Simulation summary

With DFT-r2SCAN, we obtain for a random alloy of Al3RuC3 (space group R-3m) an enthalpy of formation of 0.12 eV per atom.
With DFT-r2SCAN, we obtain for the random-alloy phase of Co2MnSi0.75Sn0.25 (space group Fm-3m, No. 225) an enthalpy of formation of -0.38 eV per atom.
With DFT-r2SCAN, we obtain for the random-alloy phase of (LuxSc1−x)2Si2O7 (x = 0.35) (space group C2/m, No. 12) an enthalpy of formation of -3.45 eV per atom.
Calculations on the random-alloy phase of Al3.5B0.5C3 (space group R-3m, No. 166) with DFT-r2SCAN yield an enthalpy of formation of -0.11 eV per atom.
Calculations on TiMn2Pt (space group P4/mmm, No. 123) with DFT-r2SCAN yield an enthalpy of formation of -0.56 eV per atom.
Calculations on CuTe2Cl (space group P2_1/c, No. 14) with r2SCAN+rVV10 yield an enthalpy of formation of -0.37 eV per atom.
Calculations on thorium(IV) nitride (Th3N4) (space group R-3m, No. 166) with DFT-r2SCAN yield an enthalpy of formation of -1.84 eV per atom. In experiments on it, the formation enthalpy is -1298 kJ/mol (298 K).
With r2SCAN+U, we obtain for a random alloy of Ni0.875Mg0.125TiO3 (space group R-3) an enthalpy of formation of -2.58 eV per atom.
With DFT-r2SCAN, we obtain for YTa2N4 (space group Cmcm, No. 63) an enthalpy of formation of -1.57 eV per atom.
With r2SCAN+U, we obtain for LaCu3Fe4O12 (space group Im-3) an enthalpy of formation of -1.62 eV per atom.
Calculations on the random-alloy phase of NixCo1−xAl (x = 0.733) (space group Pm-3m, No. 221) with DFT-r2SCAN yield an enthalpy of formation of -0.63 eV per atom.
Calculations on the random-alloy phase of Co(Sn1−xZrx)2 (x = 0.75) (space group I4/mcm, No. 140) with DFT-r2SCAN yield an enthalpy of formation of -0.23 eV per atom.